compound; case; functional; remark; C_Q(⁶⁹Ga) [MHz]; N↑ − N↓ in the atom's Voronoi cell [electrons]
gallium nitride; boron dopant on a gallium site neighboring a beryllium interstitial, charge +1, spin 1/2, about Cs symmetry, nucleus: Ga with 4 N at 1.91 to 2.11 Å and 1 Be at 2.54 Å, 3.45 Å from the atom with the most spin, mean of 2 alike; PBEsol on HSE06 geometries; this charge is never the stable one; 40.1; 0.008